Computed values

Compound	Space group	Case	Method	Remark	Result
complex of one oxygen vacancy and 2 fluorine atoms near the a-HfO2/a-In2O3 interface	-	d_int = 6.5 Å (in a-In2O3, from interface #1)	HISS	one site in one model; a lower structure may be missing; not checked against measurements	ΔE_pass relative to F2 molecules, EF at mid-gap of a-In2O3 (negative = exothermic) -5.35 eV; passivation energy, 2 HF in and H2 out, exothermic < 0, Fermi level at amorphous In2O3 mid-gap 0.73 eV
the reaction Al(CH3CH(CH2)CH3)F2* → AlF2* + CH3CH(CH2)CH3* on Al-terminated Al3Ta(110)	-	-	RPBE//rev-vdW-DF2	an earlier saddle may be higher	forward activation barrier from the adsorbed reactant 1.07 eV; transition-state energy referenced to the vapor-phase reactant -0.24 eV
F-doped amorphous Ga-Zn-O (one F_O, Ga:Zn = 1:5)	-	parent site O, CN = 4: Ga 1.82 Å, Zn 1.96 Å, Zn 2.02 Å, Zn 2.38 Å, Fermi level: CBM, references: ½F2, ½O2	HSE06	a learned potential made the glass; not checked against measurements; one site in one model	defect formation energy, q = +1 -0.41 eV; defect formation energy, q = -1 0.08 eV
diamond cubic Si	Fd-3m	Ge on Si's site next to N on Si's site, charge -1, C3v symmetry, local vibrational mode: the only one, 2-fold degenerate	r2SCAN	-	proportion of the vibrational mode's kinetic energy localised on the nitrogen of the defect 0.78; largest single-atom fractional contribution to the mode kinetic energy among the 3 Si neighbors 1.83 Å away from the N of the defect 0.07; 2nd largest fractional contribution to the mode kinetic energy among the 3 Si neighbours 1.83 Å away from the N of the defect 0.07; kinetic energy fraction of the mode localised on the 3rd largest contributor of the 3 Si neighbours at 1.83 Å from the defect N 0.07